DFT results

Q: What does DFT-PBE give for CaCu5-type Co5La?
A: The net spin moment is 1.15 μ_B/atom.
Measurements on Co5La (P6/mmm) find a saturation moment per atom of 1.22 μB.

Task: estimate the DFT (LDA) result for CoPt (space group P63/mmc) (AFM, alternating (0001) planes).
Answer: net spin moment 0.00 μ_B/atom
As measured, CoPt (tetragonal, P4/mmm) has a saturation moment per atom of 1.18 μB (low temperature).

Task: estimate the DFT-PBE result for As3Ga3MgMn6 (space group P-6m2) (+0.8% (0001) biaxial strain).
Answer: net spin moment 0.98 μ_B/atom

Q: What does DFT-PBEsol give for BaSr2Ru3O9 (space group P4/mmm)?
A: The net spin moment is 0.36 μ_B/atom.

Q: What does DFT-PBEsol give for FeSb2 (space group I4/mcm) (-1% uniaxial strain along [001])?
A: The net spin moment is 0.00 μ_B/atom.

Q: What does LDA (VWN) give for Al2Ni (space group Fm-3m) (fixed AuAl2 cell)?
A: The net spin moment is 0.00 μ_B/atom.

Q: What does DFT (LDA) give for CoMn2Ni (space group Pmmm) (+2% biaxial strain in (001), no Poisson relaxation)?
A: The net spin moment is 0.00 μ_B/atom.

Task: estimate the hybrid DFT (HSE06) result for vacancy-ordered double perovskite Cs2MoCl6 (space group Fm-3m).
Answer: net spin moment 0.22 μ_B/atom

Task: estimate the DFT (LDA) result for FeO2Zn (space group C2/m) (remark: not the ground state).
Answer: net spin moment 0.00 μ_B/atom

Q: What does DFT-PBE give for Hf2Co3Pt3B2 (space group P4mm)?
A: The net spin moment is 0.06 μ_B/atom.

Task: estimate the DFT (r2SCAN) result for C2K2NiO6 (space group Fdd2).
Answer: net spin moment 0.18 μ_B/atom

Task: estimate the DFT (r2SCAN) result for CoCu2Ni2 (space group I4/mmm).
Answer: net spin moment 0.62 μ_B/atom

Task: estimate the PBE+U result for manganese metatitanate (space group R3c) (at 8 GPa).
Answer: net spin moment 0.00 μ_B/atom

Task: estimate the r2SCAN+rVV10 result for MnNBr (space group P-6m2) (at 4 GPa) (remark: not the ground state).
Answer: net spin moment 1.33 μ_B/atom

Q: What does DFT-PBE give for CsCl-type MnZn (-3.6% biaxial strain in (001), no Poisson relaxation)?
A: The net spin moment is 0.00 μ_B/atom.

Task: estimate the DFT (LDA) result for BiVSe4 (space group P-6m2).
Answer: net spin moment 0.15 μ_B/atom